Computed values

Zn4SSeTe2 in P3m1 was studied in DFT (PBEsol), where its hole mass (harmonic mean over directions) equals 0.231 m_e.
Within DFT (PBE), Cd3Pb3Se2Te4 in P3m1 is found to have a hole mass (harmonic mean over directions) of 0.382 m_e.
monoclinic Al3PAsSb in Cm was studied in PBE+D3(BJ) (remark: doubtful), where its hole mass (harmonic mean over directions) equals 0.411 m_e.
Within DFT-LDA, tetragonal PbSnO3 in P4mm is found to have a hole mass (harmonic mean over directions) of 0.877 m_e.
monoclinic MgTiO3 in C2/m (+3% biaxial strain in the (001) plane, other dimensions held) was studied in DFT (PBE), where its hole mass (harmonic mean over directions) equals 2.707 m_e.
Within rev-vdW-DF2, an ultrathin sheet of ordered W0.5Mo0.5O3 (+1% uniaxial strain along a shortest lattice vector) is found to have a hole mass (harmonic mean over directions) of 1.138 m_e, an energy relative to the unstrained cell of 0.991 meV/atom and a uniaxial stress, positive in tension of 1.736 N/m.
Within DFT-LDA, rhombohedral YInO3 in R32 (remark: doubtful) is found to have a hole mass (harmonic mean over directions) of 2.215 m_e.
Within PW91, rhombohedral ScAlO3 in R32 (on the lattice of InAlO3) is found to have a hole mass (harmonic mean over directions) of 1.148 m_e.
ZnSiO3 in Ibam (-1% uniaxial strain along [010]) was studied in DFT (PBEsol), where its hole mass (harmonic mean over directions) equals 1.560 m_e, its energy relative to the unstrained cell equals 0.182 meV/atom and its uniaxial stress, positive in tension equals -0.337 GPa.
Within GLLB-SC, Ta2O5 in Cmmm (-1% biaxial strain in the (100) plane) is found to have a hole mass (harmonic mean over directions) of 2.828 m_e.
tetragonal YBi2O4Cl in P4/mmm (+0.75% uniaxial strain along [001]) was studied in revTPSS, where its hole mass (harmonic mean over directions) equals 0.950 m_e, its energy relative to the unstrained cell equals 0.153 meV/atom and its uniaxial stress, positive in tension equals 0.598 GPa.
Cu2InGaO4 in C2/m was studied in DFT (PBEsol) (remark: doubtful), where its hole mass (harmonic mean over directions) equals 2.831 m_e.
Pb6SeTe5 in P2/m (+3% shear strain between [100] and [001]) was studied in DFT (PBEsol), where its hole mass (harmonic mean over directions) equals 0.099 m_e, its energy relative to the unstrained cell equals 4.212 meV/atom and its shear stress equals 1.411 GPa.
trigonal SrZn2P2 in P-3m1 was studied in DFT (PBE), where its hole mass (harmonic mean over directions) equals 0.219 m_e.
monoclinic MgCd3S2Se2 in Cm (-3% biaxial strain in the (001) plane) was studied in DFT (PBEsol), where its hole mass (harmonic mean over directions) equals 0.261 m_e, its energy relative to the unstrained cell equals 9.473 meV/atom and its mean in-plane stress, positive in tension equals -1.862 GPa.
triclinic PbGeSi2N4O2 in P1 was studied in DFT-LDA, where its hole mass (harmonic mean over directions) equals 2.220 m_e.